DFT results

* InGaZnO4 in the amorphous state, In atom (neighbours O at 2.03, 2.13, 2.18 and 2.20 Å; nearest metal Zn at 3.03 Å; 1.82 Å from the defect) with the most spin in its sphere at an O vacancy (charge +1; the missing O was bonded to 2 In, 1 Ga and 1 Zn; nearest metals In at 1.8 Å, In at 2.1 Å, Ga at 2.1 Å, Zn at 2.7 Å and In at 3.1 Å): LAK on r2SCAN geometries (remark: not checked against measurements; a learned potential made the glass; the isotropic part lacks core polarization) isotropic ¹¹⁵In hyperfine coupling 2531 MHz, principal ¹¹⁵In hyperfine value (smallest in size) 2449 MHz, principal ¹¹⁵In hyperfine value (middle in size) 2455 MHz, principal ¹¹⁵In hyperfine value (largest in size) 2687 MHz
* amorphous In-Ga-Zn-O (In:Ga:Zn = 3:1:2), In atom (neighbours O at 2.04, 2.07, 2.07, 2.19 and 2.39 Å; nearest metal Ga at 2.89 Å; 4.41 Å from the defect) at an O vacancy holding two H (charge +1; as two H on metals; the missing O was bonded to 2 In, 1 Ga and 1 Zn; nearest metals In at 2.1 Å, In at 2.1 Å, Ga at 2.3 Å, Zn at 2.8 Å and Ga at 3.3 Å): HSE06 on r2SCAN geometries (remark: a learned potential made the glass; this method's Ga and In couplings were 30 to 70% too small in two measured radicals; the isotropic part lacks core polarization; this form is never the stable one in HSE06) isotropic ¹¹⁵In hyperfine coupling 47.3 MHz, principal ¹¹⁵In hyperfine value (smallest in size) 42.5 MHz, principal ¹¹⁵In hyperfine value (middle in size) 42.7 MHz, principal ¹¹⁵In hyperfine value (largest in size) 56.7 MHz